We ran HSEsol on a (110)-oriented surface of orthorhombic Mg4La2PtAg (space group Amm2) (d_slab = 7.8 Å) (remark: doubtful: it includes the strain energy of another functional's geometry) and found that its surface energy per unit area is 1.2 J m-2.
When the (0001) surface of Ga3Bi (space group P63/mmc) (9.2 Å film) is calculated with PET-OMat-S (machine-learned potential), the surface energy per unit area is 0.3 J m-2.